Simulation summary

## bare monoclinic HfO2(001), Cl atom (bonded to Ti, and to Hf of the surface) of intact adsorbed TiCl4, coverage 0.95 per nm²
r²SCAN on r²SCAN+rVV10 geometries results
remark: the surface is metastable, as it has a lower form; at best metastable, as a reacted form is lower
Cl Bader charge (ground state): -0.62 e
atoms-in-molecules (AIM) charge on Cl with the core vacancy present and its charge counted: 0.03 e
number of electrons gained by the adsorbate on core-hole formation from Bader analysis, which overestimates the charge transfer: 0.21

## Si(111) surface whose outermost atoms are each bonded to one terminal H, ordered monolayer of the alkene C13H24 (Si-H* + R-CH=CH2 → Si-CH2CH2R*, R = undec-10-enyl), Γ = 5.21 molecules nm⁻², 2/cell
rev-vdW-DF2 results
remark: this kind of calculation missed its lab check; such tilts were far too large
average tail tilt angle from the surface normal: 3 deg

## Al-doped polar orthorhombic ZrO2 (Pca2₁) with Al on 12.5% of cation sites and charge-compensating vacancies on 3.12% of O sites, in-plane lattice fixed to the polar phase's (001) plane at 0% biaxial strain, most stable orientation of this phase, one Zr28Al4O62 special quasirandom structure
r²SCAN+rVV10 results
remark: not checked against measurements; the best-oriented polar phase is strongly distorted
pseudocubic lattice parameter, shortest axis: 5.027 Å
intermediate-length cell edge in the pseudocubic setting: 5.038 Å
longest pseudocubic axis: 5.243 Å

## the reaction SiH3CH3* → SiH2CH3* + H* on Ni/Si-terminated NiSi(111) precovered with 1.9 (EtCp) per nm², 1.54 nm² cell
rev-vdW-DF2 results
remark: this method missed its lab check on clean surfaces' barriers; no saddle was found on the path; it binds differently on the clean surface; the clean surface's cell may differ in width
difference in the proposed energy profile's maximum, precovered minus clean surface, with the gas phase as energy zero: -0.13 eV

## (0001) face of beta-Si3N4 carrying 6.0 OH and 6.0 NH groups per square nanometer, etch step (*N)2Si(OH)2 + H2O(g) → (*N)Si(OH)3 + *NH (H2O breaking the Si-N back bond; once the site has reacted with 1 H2O; the site also has a dative bond to *NH2), computational cell spanning 1.50 nm² in the surface plane
HSE06-D3(BJ)//r²SCAN+rVV10 with a CCSD(T) cluster correction results
remark: r2SCAN+rVV10 missed its lab check on barriers; a higher saddle may lie on the way; includes the relief of any strain from the step before; other bonds change too; the surface is metastable, as it has a lower form
ΔE‡_rev: 2.21 eV

## the reaction SiHN(CH3)2* → SiN(CH3)2* + H* on Mo/Si-terminated tetragonal MoSi2(110)
RPBE//rev-vdW-DF2 results
remark: not checked against measurements
ΔEr (each adsorbed species calculated separately): 0.16 eV

## hydroxylated rutile SnO2(110) with 4.7 terminal and 4.7 bridging OH per nm², adsorbed product of the step O-H* + O-ZnEt* → (O)2Zn* + C2H6 (earlier: ZnEt2 binds at O-H and loses Et as C2H6), surface concentration Γ = 0.78 nm⁻²
r²SCAN on r²SCAN+rVV10 geometries results
remark: the product may have lower forms
vacuum-level shift upon adsorption (vs. the adsorbate-free surface): -0.38 eV

## free-standing (111) slab of polar orthorhombic (Pca21) HfO2 with 6 cation layers, polar axis c, 1 OH⁻ on the positive face and 1 H⁺ on the negative face, with 2 Y for Hf and 1 O vacancy per 45 Å² cell, dopants in the outermost cation layer at the negative face
r²SCAN+rVV10 results
remark: not checked against measurements; includes a lasting rearrangement of the host
average effective coordination number of Y: 5.8
mean distance from Y to its bonded neighbours: 2.272 Å
mean Y Bader charge: 2.24 e
minimum Y–Y separation: 3.51 Å
d_min(Y–V_O): 1.85 Å
mean bond-vector change far from the dopant atoms: 0.00 Å